DFT results

[HSE06 on r2SCAN geometries] underdense amorphous InGaZnO₄ of density 5.53 g/cm³, O atom (bonded to 3 In and 1 Zn at 2.01 to 2.32 Å), defect-free quenched configuration #5 (remark: such values missed their lab check; a learned potential made the glass): electric quadrupole coupling constant C_Q of the O-17 nucleus = -2.53 MHz